Calculated properties

gaseous IrCp(NH3), name: ammine(cyclopentadienyl)iridium
functional: binary-encounter-Bethe (BEB) theory on G0W0 levels//ωB97X-D3(BJ)
remark: not checked against measurements
maximum total electron-impact ionization cross section: 27.1 Å²
position of the maximum in the electron ionisation cross-section: 65 eV

gaseous SbMe2(OiPr), name: isopropoxodimethylantimony
functional: binary-encounter-Bethe (BEB) theory on G0W0 levels//ωB97X-D3(BJ)
remark: this method missed its lab check
maximum total electron-impact ionization cross section: 22.0 Å²

gaseous GaH2Et, name: ethyldihydridogallium
functional: binary-encounter-Bethe (BEB) theory on Hartree-Fock orbitals with an ωB97M-V threshold
remark: this method missed its lab check
maximum total electron-impact ionization cross section: 9.52 Å²

gaseous SnH2I2, name: dihydridodiiodotin
functional: binary-encounter-Bethe (BEB) theory on Hartree-Fock orbitals with an ωB97M-V threshold
remark: this method missed its lab check
maximum total electron-impact ionization cross section: 15.0 Å²